Computed values

a learned potential, on slabs that it relaxed and DFT didn't gives CsTi₂OTe₂ (P4/mmm) a mean surface energy γ of the equilibrium morphology (slabs relaxed by ML force field, not by DFT) of 0.59 J/m^2, a fractional contribution of the dominant facet family to the Wulff surface area, using MLFF-relaxed rather than DFT-relaxed slabs of 40 %, a flatness of the equilibrium crystal shape from slabs relaxed with a machine-learning potential rather than DFT of 1.9, an elongation of the Wulff construction from slabs optimized with a machine learning interatomic potential but not with DFT of 1 and a Wulff particle sphericity Ψ (surface slabs relaxed by a machine-learning force field, not DFT) of 0.87.
LDA predicts that Ca₂Pd₂Al (C2/c) has a mean formation energy of a set of vacancies of 1.65 eV.
r2SCAN+rVV10 gives K2HfBr6 (P21/c) a total magnetic moment per atom of 0.00 μ_B/atom.
r²SCAN predicts that rock salt vanadium monohydride (211) (Fm-3m) has a surface energy γ of 2.13 J/m^2.